amorphous TiO2 with 4.1 OH per nm², reaction O-H* + Hf(NMe2)4 → O-Hf(NMe2)3* + HNMe2 (Hf(NMe2)4 = tetrakis(dimethylamido)hafnium), 1.46 nm² cell, gas at 10 Pa by transition-state theory on rev-vdW-DF2//r2SCAN+rVV10 (remark: this method missed its lab check on sticking probabilities; one patch of a glass that a learned potential made) -> lg(r_net / s⁻¹) per site, competing pathways excluded, T = 150 °C 4.1, lg(r_net / s⁻¹) per site, competing pathways excluded, T = 250 °C 4.1, lg(r_net / s⁻¹) per site, competing pathways excluded, T = 350 °C 4.0, lg(r_net / s⁻¹) per site, competing pathways excluded, T = 450 °C 4.0